Calculated properties

yttrium(III) oxide, slab cut parallel to the (001) plane, thickness: approx. 13 Å; HSE06; calculated band gap 3.46 eV
(11-20)-oriented LaLuO2 surface [No. 166], film thickness 10.1 Å; SG4; calculated band gap 0.00 eV
La2O5Sr2 [No. 64]; HSE06; calculated band gap 4.95 eV
(100)-oriented GeSc5Te5 surface [No. 12], film thickness 12.1 Å; HSE06; calculated band gap 0.00 eV
AlCr [No. 74]; PBEsol+SOC; calculated band gap 0.00 eV
La2Ta2O5Se2 [I4/mmm]; HSE06; calculated band gap 0.00 eV
NaHF2 [Pnnm], (001) surface, 6.9 Å film; HSE06; calculated band gap 8.68 eV
AuSn4Sb [C2/c], (001) surface, 5.9 Å film; HSE06; calculated band gap 0.00 eV
AlAs3In4Sb2 [No. 8]; HSE12; calculated band gap 0.52 eV
CdPb2SSe2 [No. 5]; HSE06; calculated band gap 0.90 eV
antimony monophosphide [No. 2], 2D form, 4 ML; HSE06+D3(BJ); calculated band gap 0.00 eV
Sr2NH [R-3m]; sX-LDA; calculated band gap 2.28 eV